According to r²SCAN with HSE06 band edges, V_N in N2OZr2 (P1, #1) (Wyckoff site 1a, (x, y, z) = (0.49, 0.8, 0.52), atomic chemical potentials minimizing the defect formation energy) (remark: further charges may be stable) has a formation energy with Fermi level in mid gap of 0.54 eV.